Computed values

With DFT (PBEsol), we obtain for PbGe3Te4 (R3m) (at 1 GPa) a median energy of the optical transitions of 1.626 eV.
Calculations on KBrI$_6$ (R-3m) with hybrid DFT (HSE06) (remark: doubtful) yield a median energy of the optical transitions of 3.602 eV.
Calculations on Mg$_2$SiO$_4$ (P-3m1) with SOGGA yield a median energy of the optical transitions of 11.75 eV.
With DFT (PBEsol), we obtain for Al$_6$NP$_4$As (P3m1) (at 8 GPa) a median energy of the optical transitions of 4.916 eV.
With r2SCAN+rVV10, we obtain for AlLaBi$_2$O$_6$ (R3) a median energy of the optical transitions of 6.567 eV.
Calculations on SiSe$_2$ (Ibam) (at 6 GPa) with PBEsol+D3(BJ) yield a median energy of the optical transitions of 5.431 eV.
With LAK, we obtain for Pb$_5$GeO$_8$ (P-1) (on the lattice of SnPb5O8) a median energy of the optical transitions of 5.509 eV.
With DFT (r2SCAN), we obtain for HfSiC$_2$ (R3m) (+2.25% uniaxial strain along [0001]) a median energy of the optical transitions of 4.760 eV, an energy relative to the unstrained cell of 7.129 meV/atom and a uniaxial stress, positive in tension of 7.830 GPa.
With HSE06+BSE, we obtain for beta-GaSe (P6$_3$/mmc) a median energy of the optical transitions of 4.821 eV.
Calculations on Bi$_2$SbS$_2$ (C2/m) with DFT (r2SCAN) yield a median energy of the optical transitions of 3.006 eV.
Calculations on scheelite-type HfGeO$_4$ (+2.4% biaxial strain in the (110) plane, other dimensions held) with DFT (PBEsol) yield a median energy of the optical transitions of 8.732 eV, an energy relative to the unstrained cell of 17.01 meV/atom and a mean in-plane stress, positive in tension of 11.03 GPa.
Calculations on hexagonal LiO (+1.5% uniaxial strain along [1-100], other dimensions held) with DFT (r2SCAN) yield a median energy of the optical transitions of 10.42 eV, an energy relative to the unstrained cell of 0.370 meV/atom and a uniaxial stress, positive in tension of 2.693 GPa.
With DFT (PBEsol), we obtain for Bi$_6$O$_8$Te (R-3) a median energy of the optical transitions of 4.158 eV.
With DFT (r2SCAN), we obtain for NaHg2InS4 (Cm) (on the lattice of AgHg2InS4) a median energy of the optical transitions of 5.090 eV.
With TASK, we obtain for zincblende MgTe (-1.5% uniaxial strain along [111]) a median energy of the optical transitions of 7.179 eV.
Calculations on β-SnS (Cmcm) (+1.6% uniaxial strain along [010]) with TASK yield a median energy of the optical transitions of 3.800 eV.
Calculations on ZnMg$_3$S$_3$Te (Pm) with mBJ yield a median energy of the optical transitions of 7.221 eV.
With r2SCAN+D3(BJ), we obtain for B$_3$N$_2$P (Fmm2) (at 3 GPa) a median energy of the optical transitions of 4.773 eV.
With DFT (r2SCAN), we obtain for cubic PbZrO3 (Pm-3m) a median energy of the optical transitions of 6.370 eV.
With DFT (PBEsol), we obtain for LaHfSbO6 (P312) (-1% biaxial strain in the (11-20) plane) a median energy of the optical transitions of 8.511 eV, an energy relative to the unstrained cell of 1.866 meV/atom and a mean in-plane stress, positive in tension of -1.919 GPa.
With HSE06+BSE, we obtain for AlAsSiS (P3m1) (-1% biaxial strain in the (0001) plane) a median energy of the optical transitions of 4.851 eV.
With HSE06+BSE, we obtain for Ca$_2$KCsP$_2$ (P4mm) a median energy of the optical transitions of 3.802 eV.
Calculations on CS$_2$ (Cmce) (at 2 GPa) with rev-vdW-DF2 yield a median energy of the optical transitions of 3.781 eV.
Calculations on SnMg$_2$SiAs$_4$ (I-4) (-1% biaxial strain in the (100) plane) with mTASK yield a median energy of the optical transitions of 5.476 eV.
Calculations on HfV2WO10 (P4) (at 10 GPa) with DFT (PBEsol) yield a median energy of the optical transitions of 5.546 eV.
With DFT (PBEsol), we obtain for AlHf2NbO8 (I-4m2) a median energy of the optical transitions of 8.040 eV and a hole mass (harmonic mean over directions) of 2.098 m_e.
Calculations on AgLi$_5$S$_4$ (C2/m) with TM yield a median energy of the optical transitions of 1.875 eV.
Calculations on Cd$_3$MgSe$_3$Te (Pmm2) (on the lattice of MgPb3Se3Te) with DFT (r2SCAN) (remark: doubtful: a control may not isolate what it is meant to, or may not be quite as described) yield a median energy of the optical transitions of 3.641 eV.
Calculations on Ta$_2$ZnO$_6$ (P4$_2$/mnm) (+1% biaxial strain in the (100) plane) with DFT (r2SCAN) yield a median energy of the optical transitions of 7.133 eV, an energy relative to the unstrained cell of 2.002 meV/atom and a mean in-plane stress, positive in tension of 2.899 GPa.
With LAK, we obtain for AgCa$_2$LiCl$_6$ (R3) (at 0.5 GPa) a median energy of the optical transitions of 9.960 eV.
Calculations on GaNaTe2 (No. 115) (on the lattice of AgGaTe2) with DFT (PBEsol) yield a median energy of the optical transitions of 4.119 eV.
With DFT (PBEsol), we obtain for ZrBaO$_3$ (I4/mcm) (+6.75% shear strain between [100] and [001]) a median energy of the optical transitions of 8.101 eV, an energy relative to the unstrained cell of 16.64 meV/atom and a shear stress of 5.615 GPa.